Calculated properties

| Crystal | Symmetry | Functional | Width of the energy range where the principal components of Re ε differ in sign [eV] | Interband ε$_2$ averaged over 800–2500 nm |
|---|---|---|---|---|
| CaPPd | I4$_1$md | r²SCAN | 0.00 | 10 |
| La2Pt4Ge3Si | P-4m2 | r²SCAN | 0.00 | 31 |
| MgPdZn | Imma | r²SCAN | 0.00 | 35 |
| AgRh$_2$Sn$_4$ | R$\bar{3}$m | r²SCAN | 0.00 | 31 |
| Y2PdGa10 | I4/mmm | r²SCAN | 0.00 | 48 |
| Sr2Rh2Zn | Immm | r²SCAN | 0.00 | 22 |
| AuBiGe | C2 | r2SCAN+rVV10 | 0.00 | 33 |
| AlBaMg$_3$ | P2$_1$/m | r²SCAN | 0.00 | 36 |
| Ca$_2$Mg$_3$Zn$_4$ | C2/m | r²SCAN | 0.00 | 51 |
| Y5NiCu4 | P4/mmm | r²SCAN | 0.00 | 27 |
| La2Pd3AgSn4 | P-4m2 | r²SCAN | 0.00 | 24 |
| AlAu$_2$Sr$_2$ | C2/m | r²SCAN | 0.00 | 36 |